DFT results

Crystal  Case  Theory  Remark  Result
the gas-phase abstraction Al(CH3)2Cl + CH3 → Al(CH2)(CH3)Cl + CH4  -  PW6B95-D3(BJ)//ωB97X-D3(BJ)  the same calculation in ωB97M-V missed its lab check on activation energies  enthalpy barrier at 298 K with respect to the free reactants on the doublet potential energy surface 35.8 kJ/mol
gas-phase reaction Nb(N(CH3)2)5 → Nb(CH3NCH2)(N(CH3)2)3 + HN(CH3)2  -  RPBE//PBE0-D3(BJ)  the same calculation in ωB97M-V missed its lab check on main-group barriers  enthalpy barrier at 298 K for one step 111.4 kJ/mol
gas-phase reaction Ni(tmeda)Cl2 → Ni(CH3N(CH2)CH2CH2N(CH3)CH3)Cl + HCl  tmeda: tetramethylethylenediamine  rev-vdW-DF2//PBE0-D3(BJ)  the same calculation in ωB97M-V missed its lab check on main-group barriers; the saddle lies below the separated products; a bond opens before this saddle, over an unknown barrier  enthalpy barrier at 298 K for one step 155.5 kJ/mol
gas-phase reaction AsH2(SMe) → AsH + MeSH  -  PBE0-D3(BJ)  not checked against measurements; the saddle lies below the separated products; the products need a change of spin  one-step enthalpic barrier at 298 K 175.1 kJ/mol; one-step activation entropy at 298 K and 1 bar 10 J/(mol K)
the gas-phase reaction SiH3(NEt2) + NH3 → SiH3(NH2) + HNEt2  -  r2SCAN-D4//PBE0-D3(BJ)  not checked against measurements; the barrier from the reactants' complex may be much higher  Δ‡H (one step, 298 K, from separated reactants) 90.2 kJ/mol
the gas-phase reaction ZrCl3(OMe) → ZrHCl3 + HCHO  -  ωB97M(2)//PBE0-D3(BJ)  not checked against measurements; the saddle lies below the separated products  one-step enthalpic barrier at 298 K 252.9 kJ/mol
the gas-phase reaction CH3CH2SH + Si(NH2)4 → NH3 + Si(NH2)3(SCH2CH3)  second reactant: a molecular model of an amino group; surface modeled: silicon nitride  CCSD(T)//ωB97X-D3(BJ)  not checked against measurements; part of the path wasn't followed, so the barrier may be higher  enthalpy of the singlet transition state relative to the separated reactants at 298 K 82.5 kJ/mol
the gas-phase reaction SiCl3(CH2CH2CH3) + SiH3OH → SiCl2(OSiH3)(CH2CH2CH3) + HCl  second reactant: a molecular model of a lone silanol, in its smallest model; surface modeled: silica  PBE0-D3(BJ)//ωB97X-D3(BJ)  not checked against measurements; part of the path wasn't followed, so the barrier may be higher  enthalpy of the singlet transition state relative to the separated reactants at 298 K 55.1 kJ/mol
gas-phase reaction WOBr4 + H2 → W(O)HBr3 + HBr  -  r2SCAN-D4//PBE0-D3(BJ)  not checked against measurements  Δ‡H (one step, 298 K, from separated reactants) 100.9 kJ/mol
gas-phase reaction CH2CHCHCCH2 → CH2CCHCCH + H2  -  optB88-vdW//PBE0-D3(BJ)  the same calculation in ωB97M-V missed its lab check on main-group barriers  enthalpy barrier at 298 K for one step 315.6 kJ/mol
gas-phase oxygen transfer Ru(chd)(CO)2 + N2O → RuO(chd)(CO)2 + N2  chd: 1,3-cyclohexadiene  r2SCAN-D4//ωB97X-D3(BJ)  the same calculation in ωB97M-V missed its lab check on activation energies; a lower saddle may exist  enthalpy of the singlet transition state relative to the separated reactants at 298 K 95.6 kJ/mol
gas-phase reaction P(NEt2)3 → P(NHEt)(NEt2)2 + C2H4  -  ωB97M(2)//PBE0-D3(BJ)  not checked against measurements  one-step enthalpic barrier at 298 K 284.9 kJ/mol
gas-phase abstraction Ru(EtCp)(dmpd) + CH3 → Ru(cyclo[C(CH2CH2)CHCHCHCH])(dmpd) + CH4  dmpd: 2,4-dimethylpentadienyl  r2SCAN-D4//ωB97X-D3(BJ)  the same calculation in ωB97M-V missed its lab check on activation energies  enthalpy barrier at 298 K with respect to the free reactants on the doublet potential energy surface 39.4 kJ/mol
gas-phase ligand substitution of In(CH$_3$)$_3$ with SiH$_3$N(CH$_3$)$_2$, giving In(N(CH$_3$)$_2$)(CH$_3$)$_2$ and releasing SiH$_3$CH$_3$  -  r2SCAN-D4//ωB97X-D3(BJ)  not checked against measurements  enthalpy of the singlet transition state relative to the separated reactants at 298 K 51.6 kJ/mol
the gas-phase reaction CoCp(CO) + Si(CH3)(OSiH3)3 → Co(Si(OSiH3)3)(CH3)Cp(CO)  second reactant: a molecular model of a methyl; surface modeled: a low-k organosilicate  PBE0-D3(BJ)//ωB97X-D3(BJ)  not checked against measurements; another of the model's groups binds in the highest saddle, which may lie too low  enthalpy of the singlet transition state relative to the separated reactants at 298 K 59.9 kJ/mol
gas-phase reaction Ni(dmap)2 + NH3 → Ni(NH2)(dmap) + Hdmap  dmap: 1-dimethylamino-2-propoxo  ωB97M(2)//ωB97M-V  not checked against measurements; the saddle lies below the separated products; far from the other functionals; a ground state's spin is unsure; the products need a change of spin; the barrier from the reactants' complex may be much higher  Δ‡H (one step, 298 K, from separated reactants) 106.6 kJ/mol
the gas-phase silylation NbI5 + SiH4 → Nb(SiH3)I4 + HI  -  r2SCAN-D4//ωB97X-D3(BJ)  not checked against measurements  enthalpy of the singlet transition state relative to the separated reactants at 298 K 90.8 kJ/mol
gas-phase reaction Hf(MeCp)2(CH3)2 + SiH3NHSiH3 → Hf(N(SiH3)2)(MeCp)2(CH3) + CH4  second reactant: a molecular model of an imide bridge; surface modeled: silicon nitride  r2SCAN-D4//ωB97X-D3(BJ)  not checked against measurements  enthalpy of the singlet transition state relative to the separated reactants at 298 K 49.3 kJ/mol
gas-phase ligand substitution of Rh(CH$_2$CHCH$_2$)(CO)$_2$ with SiH$_3$N(CH$_3$)$_2$, giving Rh(N(CH$_3$)$_2$)(CO)$_2$ and releasing SiH$_3$CH$_2$CHCH$_2$  -  PW6B95-D3(BJ)//ωB97X-D3(BJ)  not checked against measurements; the saddle lies below the separated products  enthalpy of the singlet transition state relative to the separated reactants at 298 K 120.7 kJ/mol
gas-phase reaction HMe-amd → CH3NCCH2 + CH3NH2  HMe-amd: N,N'-dimethylacetamidine  ωB97M-V//PBE0-D3(BJ)  this method missed its lab check on main-group barriers  enthalpy barrier at 298 K for one step 314.4 kJ/mol
reaction of MoOCl$_3$ with SiHCl$_3$ to form MoO(SiCl$_3$)Cl$_2$ and HCl in the gas phase  -  ωB97M-V//ωB97X-D3(BJ)  not checked against measurements  enthalpy barrier at 298 K with respect to the free reactants on the doublet potential energy surface 124.4 kJ/mol
gas-phase ligand exchange between WCl$_5$ and Si$_2$H$_6$ to form WHCl$_4$ and SiH$_3$SiH$_2$Cl  -  r2SCAN-D4//ωB97X-D3(BJ)  not checked against measurements; strong spin-orbit coupling is left out  enthalpy barrier at 298 K with respect to the free reactants on the doublet potential energy surface 57.8 kJ/mol
gas-phase reaction Ru(C6H6) + Si(OH)(NH2)3 → RuH(OSi(NH2)3)(C6H6)  second reactant: a molecular model of a silanol on nitride; surface modeled: silicon nitride  r2SCAN-D4//ωB97X-D3(BJ) (ωB97X-V for some structures)  not checked against measurements; another of the model's groups binds in the highest saddle, which may lie too low  enthalpy of the singlet transition state relative to the separated reactants at 298 K -99.0 kJ/mol
gas-phase reaction SiH2Me2 + NH3 → SiHMe2(NH2) + H2  -  ωB97M-V//PBE0-D3(BJ)  not checked against measurements; the barrier from the reactants' complex may be much higher  Δ‡H (one step, 298 K, from separated reactants) 166.3 kJ/mol; apparent Gibbs free energy barrier of the single step at 298 K and 1 bar, relative to infinitely separated reactants 208 kJ/mol; apparent Gibbs free energy barrier of the single step at 500 K and 1 bar, relative to infinitely separated reactants 238 kJ/mol; apparent Gibbs free energy barrier of the single step at 700 K and 1 bar, relative to infinitely separated reactants 267 kJ/mol